DFT results

CuAu-ordered GaAs0.5P0.5
functional: r²SCAN+rVV10
A({001})/A_total from the Wulff construction: 0.0 %

Zr5Ge2C3 (space group R-3m)
functional: r²SCAN
ρ_calc: 6.66 g/cm3
cohesive energy Ec: 6.85 eV atom⁻¹
density of states at the Fermi level: 0.32 per eV per atom

HoAu3 (space group Pmmn), (1 0 0) surface
functional: r²SCAN
E_vac − EF: 4.20 eV

ThMg2Si2 (space group P4/mmm)
functional: r²SCAN
mean atomic volume: 20.7 Å³ per atom